According to optB86b-vdW, Sc3NiAl5 in P-62m (remark: doubtful: it includes the strain energy of another functional's geometry) has a heat of formation of -0.58 eV per atom.
At the SevenNet-0 (machine-learned potential) level, CsHg2GaSe4 in I222 shows a heat of formation of -0.59 eV per atom.
According to LAK, monoclinic Y$_{6}$SiS$_{5}$ in No. 12 (remark: doubtful: it includes the strain energy of another functional's geometry) has a heat of formation of -2.02 eV per atom.
According to r2SCAN, tetragonal CoPt$_{2}$Ni in No. 123 has a heat of formation of -0.15 eV per atom.